HfNiCuIn [#216] (-3% biaxial strain in the (001) plane, other dimensions held) was studied in PBEsol, where its N(E) within ~0.2 eV of EF equals 0.392 states/eV per atom, its avg. Fermi velocity vF equals 4.391 10⁵ m/s, its ΔE vs. the undeformed cell equals 29.77 meV/atom and its half-trace of the in-plane stress tensor (compression negative) equals -11.31 GPa.